Simulation summary

Lu-Ga compound LuGa2 (P6/mmm)
functional: hybrid DFT (HSE06)
lowest optical phonon at the zone centre (negative if imaginary): 59.80 cm⁻¹

Hg2SSe (Pmmn), using the Cd2SSe cell parameters
functional: DFT-PBEsol
remark: doubtful
density of states within about 0.2 eV of the Fermi level: 0.455 states/eV per atom

barium calcium niobium oxide (Ba3Ca2Nb4O15) (P3m1)
functional: hybrid DFT (HSE06)
calculated band gap: 4.10 eV

Ag4CuAuNb2Te8 (I-4m2)
functional: PET-OMat-S (machine-learned potential)
bulk modulus: 21 GPa

Cu4CoSi2S7 (C2)
functional: hybrid DFT (HSE06)
remark: not the ground state
mean distance from the Co site to its 4 nearest neighbours: 2.333 Å

molybdenum zirconium tin selenide (MoZrSnSe6) (P312)
functional: r²SCAN+rVV10
bulk modulus: 36 GPa

Hf4FeCuP2 (Pm)
functional: DFT (r2SCAN)
calculated band gap: 0.00 eV

Sc2Sb4O8BrCl (I4/mmm)
functional: DFT-PBEsol
volume: 14.6 Å³/atom